CrB-type calcium monosilicide [#63]
functional: r²SCAN, from the Fermi surface
direction-averaged plasma frequency: 2.71 eV

Ti$_4$Ir$_3$ [#139]
functional: r²SCAN, from the Fermi surface
direction-averaged plasma frequency: 3.26 eV

Sr2Zn2Al [Immm]
functional: r²SCAN, from the Fermi surface
direction-averaged plasma frequency: 4.29 eV

Sc5MgAl4 [P4/mmm]
functional: r²SCAN, from the Fermi surface
direction-averaged plasma frequency: 3.02 eV

CaIrSn [#62]
functional: r²SCAN+rVV10, from the Fermi surface
direction-averaged plasma frequency: 3.98 eV

Cr$_3$GaC$_2$ [#194]
functional: r²SCAN, from the Fermi surface
direction-averaged plasma frequency: 3.30 eV

Zr$_3$HgO [#221]
functional: PBEsol, from the Fermi surface
direction-averaged plasma frequency: 3.61 eV

PtSbTe [#198]
functional: r²SCAN+rVV10, from the Fermi surface
direction-averaged plasma frequency: 4.03 eV

MgPd$_3$Sn [#15]
functional: r²SCAN, from the Fermi surface
direction-averaged plasma frequency: 6.13 eV

La2NiN [Cmcm]
functional: r²SCAN, from the Fermi surface
direction-averaged plasma frequency: 3.37 eV

BaPt$_3$Si [#99]
functional: r²SCAN, from the Fermi surface
direction-averaged plasma frequency: 3.42 eV

Ti$_3$Se$_2$S$_4$ [#156]
functional: r²SCAN+rVV10, from the Fermi surface
direction-averaged plasma frequency: 1.27 eV

Li$_3$InGe [#160]
functional: r²SCAN+rVV10, from the Fermi surface
direction-averaged plasma frequency: 2.92 eV

Sc$_2$Mo [#129]
functional: r²SCAN, from the Fermi surface
direction-averaged plasma frequency: 2.75 eV

Mg$_5$SbI$_4$ [#87]
functional: r²SCAN+rVV10, from the Fermi surface
direction-averaged plasma frequency: 4.01 eV

CsPdSn [Pnma]
functional: r²SCAN+rVV10, from the Fermi surface
direction-averaged plasma frequency: 2.89 eV

Na$_2$Tl$_3$Cd$_2$Te$_5$ [#12]
functional: r²SCAN+rVV10, from the Fermi surface
direction-averaged plasma frequency: 1.79 eV

BaPt$_2$Al [#59]
functional: r²SCAN, from the Fermi surface
direction-averaged plasma frequency: 4.34 eV

Ba2Ag3Hg2 [Cmcm]
functional: r²SCAN, from the Fermi surface
direction-averaged plasma frequency: 3.21 eV

Zr$_3$InH$_2$ [#123]
functional: r²SCAN, from the Fermi surface
direction-averaged plasma frequency: 3.61 eV

AuBi$_2$ [#139]
functional: r²SCAN+rVV10, from the Fermi surface
direction-averaged plasma frequency: 7.56 eV

HfTa2Te6 [C2/m]
functional: r²SCAN+rVV10, from the Fermi surface
direction-averaged plasma frequency: 2.85 eV

Hf$_5$GaSn$_3$ [#193]
functional: r²SCAN+rVV10, from the Fermi surface
direction-averaged plasma frequency: 2.94 eV

MgPt2Zn4 [P42/mnm]
functional: r²SCAN, from the Fermi surface
direction-averaged plasma frequency: 6.55 eV